First-principles data

When one N atom replacing one O atom in a-InGaZnO4 (first coordination shell of the O site before defect formation: Ga 1.85 Å, Zn 2.05 Å, In 2.16 Å, In 2.55 Å) is calculated with HISS (remark: a learned potential made the glass; not checked against measurements, and a related check on crystals missed; one site in one model), the O vacancy filling energy relative to ½N2 (q = 0 empty, q = -1 filled, EF at the CBM, negative if exothermic) is -0.61 eV and the O vacancy filling energy relative to ½N2 (q = +2 empty, q = -1 filled, EF at the CBM, negative if exothermic) is -1.37 eV.